First-principles data

Crystal & Symmetry & Method & Remark & ΔH_mix relative to MgTiRuIr (F-43m) and CdTiRuIr (F-43m) [meV atom⁻¹] \\
\hline
MgCd2Ti3Ru3Ir3 & No. 44 & LAK & doubtful: it includes the strain energy of another functional's geometry & -3.160 \\